Computed values

He trapped at a vacancy of W in tungsten carbide (WC) [P-6m2, #187] (He with 6 C and 8 W neighbors, including vacancy formation, chemical potentials from gaseous He and pure W) was studied in RPBE on rescaled r²SCAN geometries (remark: not checked against measurements), where its E_sol (no ZPE) equals 7.63 eV and its energy of solution corrected for zero-point vibrations using r2SCAN frequencies equals 7.74 eV.
A Zn atom (bonded to 4 O; 3.69 Å from the defect) (the lower in shift of 2 such) at an O vacancy holding one H (charge -1; as H on metal; the missing O was bonded to 2 In and 2 Zn; nearest metals Zn at 1.8 Å, Zn at 2.0 Å, In at 2.3 Å, In at 2.7 Å and Zn at 3.4 Å) in amorphous InZnO_x (In/Zn = 1/5) was studied in r2SCAN meta-GGA (remark: not checked against measurements; a learned potential made the glass; it may ionize in a larger cell; metals trap two of the electrons, and in HSE06 such forms are almost never as stable as charge +1; without the cell's charged background, about 0.2 eV higher per unit of positive charge; with the core hole its sign may differ), where its initial-state Zn 1s core-level binding energy shift relative to the Zn average in the defect-free film equals -0.06 eV and its initial-state contribution to the Zn 1s binding energy shift, referenced to the same atom with no defect present equals -0.12 eV.
Within HSE06 hybrid DFT, a Ca_Ga-H_i pair in wurtzite gallium nitride (most stable geometry for each charge state) (remark: not checked against measurements) is found to have a change in defect formation energy at -1.5% volumetric strain under hydrostatic deformation, charge state 0 of 244 meV, a change in defect formation energy at +1.5% volumetric strain under hydrostatic deformation, charge state 0 of -240 meV, an E_form(ε_biax = -2%) − E_form(ε_biax = 0), (001) plane, q = 0 of 534 meV, an E_form(ε_biax = +2%) − E_form(ε_biax = 0), (001) plane, q = 0 of -558 meV, a change in defect formation energy at -1% strain under uniaxial stress along [100] for charge state 0, most favorable orientation of 87 meV and a change in defect formation energy at +1% strain under uniaxial stress along [100] for charge state 0, most favorable orientation of -104 meV.
Within ωB97M-V/SMD//B3LYP-D4, hydrolytic cleavage of the silicon–oxygen bond of the SiO2 model compound SiF3-OSi(OH)3 by H3O⁺ in aqueous acid (6 added explicit waters, c(etchant) = 1 mol/L, along the associative path) (remark: this method missed its lab check; the change with temperature is unreliable; probably too high, as the hydronium must stay beside the bond) is found to have an activation free energy at 80 °C (largest rise from the reactants or any earlier minimum) of 57.7 kJ/mol, a log10 of the Eyring rate constant per bond (s⁻¹) at 80 °C and 1 M etchant of 4.3, an activation free energy at 160 °C (largest rise from the reactants or any earlier minimum) of 75.9 kJ/mol and a log10 of the Eyring rate constant per bond (s⁻¹) at 160 °C and 1 M etchant of 3.8.
Within LAK on r²SCAN geometries, a Zn atom (bonded to 4 O at 1.89 to 1.98 Å) in non-crystalline In–Ga–Zn oxide with [In]:[Ga]:[Zn] = 1:3:2 (pristine structure from quench run 6) (remark: such values missed their lab check; a learned potential made the glass) is found to have a ⁶⁷Zn quadrupolar coupling constant C_Q of 22.2 MHz.
Within PBEsol on HSE06 geometries, a S_N-V_N pair in c-boron nitride (charge +1, spin 1/2, about Cs symmetry, nucleus: B with 3 N at 1.50 to 1.55 Å, with the most spin, mean of 2 alike) (remark: a lower, rearranged state exists) is found to have an a_iso(¹¹B) of 86.1 MHz, an A_dip(¹¹B) (A∥ = A_iso + 2A_dip) of 15.7 MHz, a ¹¹B quadrupolar coupling constant CQ of 1.58 MHz and a local spin population from Voronoi analysis of 0.224 electrons.
an O vacancy with added NH near the interface of amorphous HfO2 on amorphous In2O3 (0.6 Å into the amorphous In2O3 from interface 1) was studied in HISS (remark: one site in one model; shallow levels aren't counted; the passivant doesn't stay bonded at the defect; the defect moves or rebonds away from this site; includes a wider rearrangement of the stack; a more oxidized form may be more stable), where its equilibrium charge state for EF = E_VBM of a-In2O3 equals 6 e.
Within RPBE ΔSCF on r²SCAN+rVV10 geometries, an F atom (in F5W; bonded to W; F-W 1.87 Å) of the adsorbed product of the step WF6 → WF5* + F* on Ru(0001), with a quarter layer of O in hcp hollows (2×2) (coverage 0.99 per nm²) (remark: its lab check passed, but had no case like this; the product may have lower forms) is found to have a F 1s core-level binding energy (CLBE, Fermi-level reference, aligned to one measured peak) of 684.14 eV.
Within r²SCAN ΔSCF on r²SCAN+rVV10 geometries, a surface Ta atom (bonded to 5 N, and to Cl of the adsorbate; 0.7 Å below the adsorbate-free surface's top heavy atom; one of 2 alike) beside intact adsorbed ZrCl4 on uncovered, distorted (100) face of TaN in its cubic phase (adsorption density 0.65 nm⁻²) (remark: its lab check passed, but had no case like this; the thin slab distorts; the surface is metastable, as it has a lower form; the slab is probably too thin, so it may be 0.4 eV off) is found to have a binding energy offset of the tantalum 4f7/2 photoemission peak from the substrate's own peak of 0.07 eV, a Ta 4f7/2 initial-state shift vs. the substrate line of -0.05 eV and a final-state relaxation term in BE(Ta 4f7/2) − BE(substrate Ta 4f7/2) of 0.12 eV.
Within optB88-vdW//rev-vdW-DF2, the reaction Ni(iPr-dad)2* → Ni(iPr-dad)* + iPr-dad* on Ni/Si-terminated NiSi(111) precovered with 1.3 N(CH3)2 per nm² (1.54 nm² cell, iPr-dad: 1,4-diisopropyl-1,4-diazabutadiene) (remark: the same calculation in rev-vdW-DF2 missed its lab check on clean surfaces' barriers; the barrier may be too high, as the path starts above the reactants' lowest state; any barrier to entering the layer is left out; DFT didn't follow the whole path) is found to have an apparent activation barrier, referenced to the gas-phase reactant of -1.19 eV.
Within DD-r²SCAN, a Si_Hf-W_Hf pair in m-hafnium oxide (M_tot = 2 μ_B at q = 0, M_tot = 1 μ_B at q = -1, metastable state at q = -1) is found to have a ΔQ (0/-1) of 3.61 amu^½ Å and a max. atomic displacement, 0/-1 of 0.19 Å.
Within HSE06 hybrid DFT, a F_O-Si_La pair in hexagonal lanthanum oxide [P-3m1, #164] (charge +1, spin 1/2, on the O site with 6 La at a mean 2.73 Å, about C1 symmetry, nucleus: La with 7 O at 2.33 to 2.77 Å, 6.69 Å from the atom with the most spin) (remark: hardly checked against measurements for such a metal; this charge is never the stable one; the cell is far too small for this state; the orbital term is left out, and may be large; the isotropic part lacks core polarization) is found to have an isotropic HFCC for lanthanum-139 of 24.6 MHz and an axial component T of the ¹³⁹La A-tensor (A∥ = a_iso + 2T) of -0.39 MHz.
Within r2SCAN meta-GGA, cleavage through a sheet of Zr on Mo sites in the (100) plane of molybdenum (Mo) [Im-3m, #229] (Zr at the cleaved surface after relaxation, Zr areal density 2.52 nm⁻², i.e. 1 per 4 in-plane primitive cells, uncharged cell, interlayer spacing 1.58 Å at the cut) (remark: r2SCAN probably overstates the clean faces' magnetism) is found to have a Zr Bader charge of 1.02 e, a closest Zr-Mo contact of 2.886 Å and a vertical position of Zr with respect to the outermost host atom (positive outward) of 0.40 Å.
Ge on Al's site next to a vacancy of N in wurtzite AlN [P63mc] (charge +1, spin 1/2, about Cs symmetry, nucleus: Al with 4 N at 1.88 to 1.90 Å, 6.17 Å from the atom with the most spin, mean of 2 alike) was studied in PBEsol on HSE06 geometries, where its quadrupole coupling constant CQ(²⁷Al) equals 1.48 MHz and its local spin population from Voronoi analysis equals 0.006 electrons.
An O atom (bonded to 1 In and 3 Zn at 1.96 to 2.11 Å) in amorphous InZnO_x (In/Zn = 1/1) (pristine structure from quench run 6) was studied in LAK on r²SCAN geometries (remark: such values missed their lab check; a learned potential made the glass), where its ¹⁷O C_Q equals 1.79 MHz.
Br trapped at a vacancy of Si in trinickel silicide (Ni3Si) [Pm-3m, #221] (Si vacancy creation plus Br insertion beside 12 Ni, chemical potentials set by Br2 gas and pure silicon) was studied in RPBE on rescaled r²SCAN geometries (remark: not checked against measurements), where its E_sol (no ZPE) equals 4.76 eV and its energy of solution corrected for zero-point vibrations using r2SCAN frequencies equals 4.78 eV.